the reaction SiCl3OC(CH3)(CHC(CH3)(O))* → acac* + SiCl3* on Si-terminated CoSi2(111), acac: acetylacetonate; harmonic transition-state theory on optB88-vdW//rev-vdW-DF2 (remark: the same calculation in rev-vdW-DF2 missed its lab check on barriers; DFT didn't follow the whole path); log₁₀(k_−1/s⁻¹), reverse step, per site with θ = 1 for each reacting adsorbate, T = 300 °C -5.1; log₁₀ of the surface reaction probability per collision from the gas phase at 300 °C -7.7
the reaction HCOOH* → HCOO* + H* on Mo(110) precovered with 5.3 Br per nm², 1.12 nm² cell; harmonic transition-state theory on RPBE//rev-vdW-DF2 (remark: the layer rearranges into a higher form than its reference, and a lower one may exist); log₁₀(k_−1/s⁻¹), reverse step, per site with θ = 1 for each reacting adsorbate, T = 300 °C 1.4
surface reaction MoCl3(a) → MoCl2(a) + Cl(a) on the Si termination of hexagonal MoSi2(10-11); harmonic transition-state theory on rev-vdW-DF2 (remark: this method missed its lab check on barriers; a bond is so stretched that an adsorbate may be little more than its pieces; no saddle, as the path falls straight to the products); log₁₀(k_−1/s⁻¹), reverse step, per site with θ = 1 for each reacting adsorbate, T = 300 °C 5.2
the reaction CH3O* → CH3* + O* on Si-terminated C54-TiSi2(111); harmonic transition-state theory on rev-vdW-DF2 (remark: this method missed its lab check on barriers; a lower minimum than the products' lies just after the saddle); log₁₀(k_−1/s⁻¹), reverse step, per site with θ = 1 for each reacting adsorbate, T = 300 °C -6.7
surface reaction Si(CH3)3(OC(CH3)(CHC(CH3)(O)))(ads) → Si(CH3)2(OC(CH3)(CHC(CH3)(O)))(ads) + CH3(ads) on Ru(0001); harmonic transition-state theory on RPBE//rev-vdW-DF2; log₁₀(k_−1/s⁻¹), reverse step, per site with θ = 1 for each reacting adsorbate, T = 300 °C 0.0; log₁₀ of the surface reaction probability per collision from the gas phase at 300 °C -20.8
reaction Rh(cod)(Cp)* + O* → Rh(cyclo[CH2CH2CHCHCH2CHCHCH])(Cp)* + OH* on Rh(111), cod: 1,5-cyclooctadiene; harmonic transition-state theory on r²SCAN+rVV10//rev-vdW-DF2 (remark: the same calculation in rev-vdW-DF2 missed its lab check on barriers; a bond is so stretched that an adsorbate may be little more than its pieces; DFT didn't follow the whole path; the slab's lower magnetic state isn't used); log₁₀(k_−1/s⁻¹), reverse step, per site with θ = 1 for each reacting adsorbate, T = 300 °C -12.3
the reaction Mo(NH)Br* → Mo(NH)* + Br* on Mo/N-terminated β-Mo2N(001); harmonic transition-state theory on rev-vdW-DF2 (remark: this method missed its lab check on barriers; the program warned about an electronic state; the saddle has no imaginary mode on a rigid slab); log₁₀(k_−1/s⁻¹), reverse step, per site with θ = 1 for each reacting adsorbate, T = 300 °C 11.2
the reaction CH3CCH* → CH3CC* + H* on Al-terminated θ-CuAl2(001); harmonic transition-state theory on optB88-vdW//rev-vdW-DF2 (remark: the same calculation in rev-vdW-DF2 missed its lab check on barriers; the surface itself rearranges); log₁₀(k_−1/s⁻¹), reverse step, per site with θ = 1 for each reacting adsorbate, T = 300 °C 7.5
the reaction CH3O* → CH3* + O* on Al-terminated γ-TiAl(110); harmonic transition-state theory on r²SCAN+rVV10//rev-vdW-DF2 (remark: the same calculation in rev-vdW-DF2 missed its lab check on barriers; the energy of spin polarization is rev-vdW-DF2's; the program warned about an electronic state; a lower minimum than the products' lies just after the saddle; the slab's lower magnetic state isn't used); log₁₀(k_−1/s⁻¹), reverse step, per site with θ = 1 for each reacting adsorbate, T = 300 °C -8.7
the reaction N2* → 2 N* on Ni/Si-terminated NiSi(111); harmonic transition-state theory on RPBE//rev-vdW-DF2; log₁₀(k_−1/s⁻¹), reverse step, per site with θ = 1 for each reacting adsorbate, T = 300 °C -5.9; log₁₀ of the surface reaction probability per collision from the gas phase at 300 °C -18.0
reaction Ni(CH2CHCH2)(Cp)* → Ni(cyclo[CCHCHCHCH])(CH2CHCH2)* + H* on Ni(111); harmonic transition-state theory on RPBE//rev-vdW-DF2; log₁₀(k_−1/s⁻¹), reverse step, per site with θ = 1 for each reacting adsorbate, T = 300 °C 0.0; log₁₀ of the surface reaction probability per collision from the gas phase at 300 °C -11.6
surface reaction WO2Cl2* + H* ⟶ WO2Cl* + HCl* on the W(110) slab; harmonic transition-state theory on optB88-vdW//rev-vdW-DF2 (remark: the same calculation in rev-vdW-DF2 missed its lab check on barriers; probably too high; no saddle, and the path may rise further); log₁₀(k_−1/s⁻¹), reverse step, per site with θ = 1 for each reacting adsorbate, T = 300 °C 9.8